Simulation summary

crystal; system; functional; remark; result
a Ga vacancy with added 2 H near the interface of pseudomorphic Al0.25Ga0.75N on GaN(0001); 4.2 Å into the Al0.25Ga0.75N from interface 1, the Ga face, (0001), of GaN against Al0.25Ga0.75N; HISS; "one site in one model; not checked against measurements"; "total detachment energy of 2 H to free atoms at unchanged charge state 0 9.82 eV; total detachment energy of 2 H to free atoms at unchanged charge state -1 9.87 eV; E_bind (positive = bound) referenced to 2 H atoms in vacuum, EF = (E_VBM + E_CBM)/2 of GaN 9.87 eV; energy to remove 2 H atoms to the free-atom limit, Fermi level at the bottom of the GaN conduction band 6.63 eV"
an O vacancy with added 2 H near the interface of monoclinic HfO2(001) on amorphous SiO2; 6.2 Å into the amorphous SiO2 from interface 1; r²SCAN; "one site in one model; includes a wider rearrangement of the stack; the passivant doesn't stay bonded at the defect; an unsure charge correction; not checked against measurements"; binding energy (positive if bound) relative to 2 free H atoms (Fermi level at the VBM of monoclinic HfO2) 11.33 eV
Ga vacancy with added 2 H near the interface of Si3N4 on the polar faces of Al0.25Ga0.75N; 3.2 Å into the Al0.25Ga0.75N from interface 1, the metal face, (0001), of Al0.25Ga0.75N against Si3N4; HSE; "one site in one model; the defect moves or rebonds away from this site; includes a wider rearrangement of the stack; not checked against measurements"; total detachment energy of 2 H to free atoms at unchanged charge state +2 8.65 eV
near-interface O vacancy complexed with 2 H atoms at a-Al2O3/β-Ga2O3(-201); 0.7 Å into the amorphous Al2O3 from interface 2; HISS; "one site in one model; not checked against measurements"; binding energy (positive if bound) relative to 2 free H atoms (Fermi level at the CBM of β-Ga2O3) 3.17 eV
an O vacancy with added 2 H near the interface of SiO2 on the polar faces of GaN; 2.5 Å into the amorphous SiO2 from interface 1, the Ga face, (0001), of GaN against SiO2; HISS; "one site in one model; the defect moves or rebonds away from this site; not checked against measurements"; "total detachment energy of 2 H to free atoms at unchanged charge state +2 5.75 eV; E_bind (positive = bound) referenced to 2 H atoms in vacuum, EF = (E_VBM + E_CBM)/2 of GaN 5.75 eV"
missing O atom with 2 H atoms added, near the boundary of amorphous SiO2 on amorphous InGaZnO4; 2.2 Å into the amorphous InGaZnO4 from interface 2; HSE; "one site in one model; the defect moves or rebonds away from this site; an unsure charge correction; a lower structure may be missing; the passivant doesn't stay bonded at the defect; a nearby site is lower; a lower state of another sort isn't counted; includes a wider rearrangement of the stack; not checked against measurements"; "−ΔE for the capture of 2 free H atoms, EF at the VBM of a-InGaZnO4 10.64 eV; EB (positive = exothermic binding) from 2 atomic H, midgap EF in a-InGaZnO4 8.02 eV; total binding energy with respect to 2 isolated H atoms (positive = stable), Fermi level at the a-InGaZnO4 conduction band edge 5.40 eV"
(V_O + 2H) defect near the interface of Si4O5N2 with the Si(001) substrate; 4.7 Å into the amorphous Si4O5N2 from interface 1; r²SCAN; "one site in one model; the defect moves or rebonds away from this site; its rebonding leaves an atom further out short of a bond; its depth differs with its charge; not checked against measurements"; binding energy vs. 2 free H atoms (bound if > 0), Fermi energy at the valence-band maximum of Si 7.20 eV
O vacancy complexed with 2 H near the Al2O3/As-terminated In0.5Ga0.5As(001) heterointerface; 1.0 Å into the amorphous Al2O3 from interface 1, the upper As-terminated (001) face of In0.5Ga0.5As against Al2O3; r²SCAN; "one site in one model; includes a wider rearrangement of the stack; not checked against measurements"; "total detachment energy of 2 H to free atoms at unchanged charge state 0 4.55 eV; binding energy w.r.t. 2 gas-phase H atoms (positive when bound), Fermi level at the valence band edge of In0.5Ga0.5As 4.55 eV; E_bind (positive = bound) referenced to 2 H atoms in vacuum, EF = (E_VBM + E_CBM)/2 of In0.5Ga0.5As 4.55 eV; energy to remove 2 H atoms to the free-atom limit, Fermi level at the bottom of the In0.5Ga0.5As conduction band 4.55 eV"
(V_O + 2H) defect near the interface of Al2O3 with the Ge(001) substrate; 0.4 Å into the amorphous Al2O3 from interface 1, the upper (001) face of Ge against Al2O3; HISS; "one site in one model; includes a wider rearrangement of the stack; the carrier is trapped on other atoms nearby; its rebonding leaves an atom further out short of a bond; not checked against measurements"; "total detachment energy of 2 H to free atoms at unchanged charge state -1 5.07 eV; total detachment energy of 2 H to free atoms at unchanged charge state -2 4.73 eV"
an O vacancy with added 2 H near the interface of amorphous ZrO2 on amorphous Al2O3; 0.1 Å into the amorphous Al2O3 from interface 1; HSE; "one site in one model; not checked against measurements"; "total detachment energy of 2 H to free atoms at unchanged charge state +1 4.80 eV; total detachment energy of 2 H to free atoms at unchanged charge state 0 5.33 eV; total detachment energy of 2 H to free atoms at unchanged charge state -1 5.40 eV; total detachment energy of 2 H to free atoms at unchanged charge state -2 5.43 eV; total binding energy with respect to 2 isolated H atoms (positive = stable), Fermi level at the a-ZrO2 conduction band edge 5.40 eV"
Ga vacancy with added 2 H near the interface of Al2SiO5 on GaN(0001); 3.5 Å into the GaN from interface 1, the Ga face, (0001), of GaN against Al2SiO5; HSE; "one site in one model; not checked against measurements"; "total detachment energy of 2 H to free atoms at unchanged charge state 0 9.67 eV; total detachment energy of 2 H to free atoms at unchanged charge state -1 9.90 eV; energy to remove 2 H atoms to the free-atom limit, Fermi level at the bottom of the GaN conduction band 7.76 eV"
an O vacancy with added 2 H near the interface of amorphous SiO2 on β-Ga2O3(-201); 1.0 Å into the β-Ga2O3 from interface 1; r²SCAN; "one site in one model; not checked against measurements"; "total detachment energy of 2 H to free atoms at unchanged charge state +1 5.91 eV; total detachment energy of 2 H to free atoms at unchanged charge state 0 4.80 eV; binding energy (positive if bound) relative to 2 free H atoms (Fermi level at the CBM of β-Ga2O3) 4.80 eV"